{"formula": "hexagonal AuCa2Si3", "sg": "P6/mmm", "xc": "r²SCAN", "E_f [eV/atom]": -0.7}
{"formula": "tetragonal Al2CTe", "sg": "I-42d", "xc": "r2SCAN+rVV10", "density [g/cm3]": 4.33, "cohesive energy Ec [eV/atom]": 4.69}
{"formula": "monoclinic CuLiO2", "sg": "P2_1/m", "xc": "r2SCAN+U+rVV10", "shear elastic modulus [GPa]": 48, "elastic modulus [GPa]": 120}
{"formula": "monoclinic V5TiC6", "sg": "C2/m", "case": "(10-1) surface plane", "xc": "r²SCAN", "E_surf [J m-2]": 1.4}
{"formula": "Li2CdAs4O12", "sg": "R-3", "xc": "r2SCAN+rVV10", "shear elastic modulus [GPa]": 56, "elastic modulus [GPa]": 147}
{"formula": "SrCe2O4", "sg": "P63/mmc", "xc": "r²SCAN", "density [g/cm3]": 6.27, "energy relative to competing phases [meV/atom]": 70, "cohesive energy Ec [eV/atom]": 6.41}
{"formula": "tetragonal Be3CdSe4", "sg": "I-42m", "xc": "r2SCAN+rVV10", "net spin moment [Bohr magnetons per atom]": 0.0}
{"formula": "rhombohedral Ag3DyTe3", "sg": "R-3", "xc": "r2SCAN+rVV10, averaged at 300 K", "average hole effective mass [m₀]": 0.42}